DFT results

crystal & symmetry & case & functional & result \\
\hline
Ni$_{2}$MgSi$_{2}$ & I4/mmm & - & GGA-PBEsol & resistivity times mean free path, ρλ (in the basal plane) 9.720 10⁻¹⁶ Ω m²; resistivity times mean free path, ρλ (along c) 10.65 10⁻¹⁶ Ω m²; Poisson's ratio (Hill average) 0.398; longitudinal speed of sound in a polycrystal 5.971 km/s; transverse speed of sound in a polycrystal 2.459 km/s; elastic Debye temperature 345.6 K \\
WTaTi$_{2}$N$_{2}$ & P4mm & - & GGA-PBEsol & resistivity times mean free path, ρλ (in the basal plane) 6.155 10⁻¹⁶ Ω m²; resistivity times mean free path, ρλ (along c) 38.39 10⁻¹⁶ Ω m²; Poisson's ratio (Hill average) 0.293; longitudinal speed of sound in a polycrystal 5.891 km/s; transverse speed of sound in a polycrystal 3.186 km/s; elastic Debye temperature 461.9 K \\
ScZrIn & P63/mmc & - & GGA-PBEsol & resistivity times mean free path, ρλ (in the basal plane) 18.45 10⁻¹⁶ Ω m²; resistivity times mean free path, ρλ (along c) 6.385 10⁻¹⁶ Ω m²; Poisson's ratio (Hill average) 0.283; longitudinal speed of sound in a polycrystal 4.844 km/s; transverse speed of sound in a polycrystal 2.664 km/s; elastic Debye temperature 316.7 K \\
MgMoRu2 & P4/mmm & - & r²SCAN & resistivity times mean free path, ρλ (in the basal plane) 10.37 10⁻¹⁶ Ω m²; resistivity times mean free path, ρλ (along c) 31.55 10⁻¹⁶ Ω m² \\
NiAu2Zn & P4mm & - & r²SCAN & resistivity times mean free path, ρλ (in the basal plane) 9.244 10⁻¹⁶ Ω m²; resistivity times mean free path, ρλ (along c) 9.037 10⁻¹⁶ Ω m² \\
TaLaAs$_{2}$ & R-3m & using the LaHfAs$_{2}$ cell parameters & GGA-PBEsol & resistivity times mean free path, ρλ (in the basal plane) 21.14 10⁻¹⁶ Ω m²; resistivity times mean free path, ρλ (along c) 32.04 10⁻¹⁶ Ω m² \\
Sc$_{3}$GeS$_{2}$ & P-3m1 & - & GGA-PBEsol & resistivity times mean free path, ρλ (in the basal plane) 16.39 10⁻¹⁶ Ω m²; resistivity times mean free path, ρλ (along c) 24.72 10⁻¹⁶ Ω m²; Poisson's ratio (Hill average) 0.261; longitudinal speed of sound in a polycrystal 6.333 km/s; transverse speed of sound in a polycrystal 3.600 km/s; elastic Debye temperature 453.4 K \\
Mg2TaIn & P4/mmm & on the lattice of Mg2HfIn & GGA-PBEsol & resistivity times mean free path, ρλ (in the basal plane) 21.05 10⁻¹⁶ Ω m²; resistivity times mean free path, ρλ (along c) 19.34 10⁻¹⁶ Ω m² \\
HfZnNi & I4mm & - & r²SCAN & resistivity times mean free path, ρλ (in the basal plane) 18.68 10⁻¹⁶ Ω m²; resistivity times mean free path, ρλ (along c) 27.86 10⁻¹⁶ Ω m² \\
NbTiHf$_{2}$Ge$_{2}$ & P-4m2 & - & GGA-PBEsol & resistivity times mean free path, ρλ (in the basal plane) 13.86 10⁻¹⁶ Ω m²; resistivity times mean free path, ρλ (along c) 19.24 10⁻¹⁶ Ω m²; Poisson's ratio (Hill average) 0.301 \\
IrTaHf$_{2}$ & P4/mmm & using the Hf$_{2}$TaNi cell parameters & r²SCAN & resistivity times mean free path, ρλ (in the basal plane) 7.418 10⁻¹⁶ Ω m²; resistivity times mean free path, ρλ (along c) 18.73 10⁻¹⁶ Ω m² \\
CoNiSn2 & P-3m1 & - & r²SCAN & resistivity times mean free path, ρλ (in the basal plane) 7.334 10⁻¹⁶ Ω m²; resistivity times mean free path, ρλ (along c) 14.16 10⁻¹⁶ Ω m² \\
SnAgBa & P4/nmm & - & GGA-PBEsol & resistivity times mean free path, ρλ (in the basal plane) 14.78 10⁻¹⁶ Ω m²; resistivity times mean free path, ρλ (along c) 195.4 10⁻¹⁶ Ω m²; Poisson's ratio (Hill average) 0.293; longitudinal speed of sound in a polycrystal 3.021 km/s; transverse speed of sound in a polycrystal 1.635 km/s; elastic Debye temperature 174.3 K \\
L10 PtPd & P4/mmm & - & GGA-PBEsol & resistivity times mean free path, ρλ (in the basal plane) 3.953 10⁻¹⁶ Ω m²; resistivity times mean free path, ρλ (along c) 4.232 10⁻¹⁶ Ω m² \\
In & I4/mmm & -2% uniaxial strain along [001] & GGA-PBEsol & resistivity times mean free path, ρλ (in the basal plane) 6.891 10⁻¹⁶ Ω m²; resistivity times mean free path, ρλ (along c) 6.742 10⁻¹⁶ Ω m² \\
ZrTiZnIn & P4mm & - & r²SCAN & resistivity times mean free path, ρλ (in the basal plane) 10.81 10⁻¹⁶ Ω m²; resistivity times mean free path, ρλ (along c) 29.37 10⁻¹⁶ Ω m² \\
Mo$_{3}$NbTa & R3m & - & GGA-PBEsol & resistivity times mean free path, ρλ (in the basal plane) 7.928 10⁻¹⁶ Ω m²; resistivity times mean free path, ρλ (along c) 9.478 10⁻¹⁶ Ω m²; Poisson's ratio (Hill average) 0.320; longitudinal speed of sound in a polycrystal 5.737 km/s; transverse speed of sound in a polycrystal 2.954 km/s; elastic Debye temperature 389.7 K \\
ZrCuIn & P63/mmc & - & GGA-PBEsol & resistivity times mean free path, ρλ (in the basal plane) 25.93 10⁻¹⁶ Ω m²; resistivity times mean free path, ρλ (along c) 34.94 10⁻¹⁶ Ω m²; Poisson's ratio (Hill average) 0.334; longitudinal speed of sound in a polycrystal 4.632 km/s; transverse speed of sound in a polycrystal 2.311 km/s; elastic Debye temperature 295.2 K \\
Al$_{3}$Sc$_{2}$La & P4/mmm & - & GGA-PBEsol & resistivity times mean free path, ρλ (in the basal plane) 15.46 10⁻¹⁶ Ω m²; resistivity times mean free path, ρλ (along c) 38.55 10⁻¹⁶ Ω m²; Poisson's ratio (Hill average) 0.264 \\
RhIrMo$_{2}$ & P4/mmm & - & r²SCAN & resistivity times mean free path, ρλ (in the basal plane) 7.177 10⁻¹⁶ Ω m²; resistivity times mean free path, ρλ (along c) 8.482 10⁻¹⁶ Ω m² \\
CuLi$_{2}$ & I4/mmm & - & r²SCAN & resistivity times mean free path, ρλ (in the basal plane) 7.613 10⁻¹⁶ Ω m²; resistivity times mean free path, ρλ (along c) 10.91 10⁻¹⁶ Ω m² \\
AlCuAg$_{2}$ & P4mm & - & r²SCAN & resistivity times mean free path, ρλ (in the basal plane) 9.657 10⁻¹⁶ Ω m²; resistivity times mean free path, ρλ (along c) 11.63 10⁻¹⁶ Ω m² \\
CaRuCoSi2 & I-4m2 & - & GGA-PBEsol & resistivity times mean free path, ρλ (in the basal plane) 14.93 10⁻¹⁶ Ω m²; resistivity times mean free path, ρλ (along c) 10.79 10⁻¹⁶ Ω m²; Poisson's ratio (Hill average) 0.257; longitudinal speed of sound in a polycrystal 6.410 km/s; transverse speed of sound in a polycrystal 3.667 km/s; elastic Debye temperature 485.2 K \\
ZrSc$_{2}$Al$_{2}$ & I4/mmm & - & GGA-PBEsol & resistivity times mean free path, ρλ (in the basal plane) 8.166 10⁻¹⁶ Ω m²; resistivity times mean free path, ρλ (along c) 18.62 10⁻¹⁶ Ω m²; Poisson's ratio (Hill average) 0.290; longitudinal speed of sound in a polycrystal 5.731 km/s; transverse speed of sound in a polycrystal 3.114 km/s; elastic Debye temperature 381.2 K \\
NbCu2 & P6/mmm & on the lattice of NbAu2 & GGA-PBEsol & resistivity times mean free path, ρλ (in the basal plane) 36.84 10⁻¹⁶ Ω m²; resistivity times mean free path, ρλ (along c) 10.27 10⁻¹⁶ Ω m² \\
AuYP$_{2}$ & I-4m2 & - & r²SCAN & resistivity times mean free path, ρλ (in the basal plane) 30.06 10⁻¹⁶ Ω m²; resistivity times mean free path, ρλ (along c) 36.46 10⁻¹⁶ Ω m² \\
LaZrPt2Ge2 & P-3m1 & - & GGA-PBEsol & resistivity times mean free path, ρλ (in the basal plane) 23.91 10⁻¹⁶ Ω m²; resistivity times mean free path, ρλ (along c) 14.89 10⁻¹⁶ Ω m²; Poisson's ratio (Hill average) 0.318; longitudinal speed of sound in a polycrystal 4.310 km/s; transverse speed of sound in a polycrystal 2.229 km/s; elastic Debye temperature 275.4 K \\
Ti2Ge & I4/mmm & - & r²SCAN & resistivity times mean free path, ρλ (in the basal plane) 31.77 10⁻¹⁶ Ω m²; resistivity times mean free path, ρλ (along c) 15.55 10⁻¹⁶ Ω m² \\
InRh$_{3}$ & I4/mmm & - & r²SCAN & resistivity times mean free path, ρλ (in the basal plane) 21.59 10⁻¹⁶ Ω m²; resistivity times mean free path, ρλ (along c) 21.54 10⁻¹⁶ Ω m² \\
CuCd$_{2}$ & I4/mmm & - & r²SCAN & resistivity times mean free path, ρλ (in the basal plane) 10.02 10⁻¹⁶ Ω m²; resistivity times mean free path, ρλ (along c) 9.561 10⁻¹⁶ Ω m² \\
HfSb$_{2}$ & I4/mmm & - & optB88-vdW & resistivity times mean free path, ρλ (in the basal plane) 12.73 10⁻¹⁶ Ω m²; resistivity times mean free path, ρλ (along c) 9.958 10⁻¹⁶ Ω m² \\
Pt$_{3}$LuB & P4mm & - & GGA-PBEsol & resistivity times mean free path, ρλ (in the basal plane) 22.45 10⁻¹⁶ Ω m²; resistivity times mean free path, ρλ (along c) 18.78 10⁻¹⁶ Ω m²; Poisson's ratio (Hill average) 0.376; longitudinal speed of sound in a polycrystal 4.119 km/s; transverse speed of sound in a polycrystal 1.839 km/s; elastic Debye temperature 249.2 K \\